DFT results

- cubic Cs2CuAmCl6 (No. 225): r²SCAN+rVV10 absorption of a small sphere in water (400 to 700 nm) 0.18 μm²/μm³, absorption of a small sphere in water (700 to 1350 nm) 0.92 μm²/μm³
- LaAg2As2 (I4/mmm): DFT-r2SCAN formation energy -0.6 eV per atom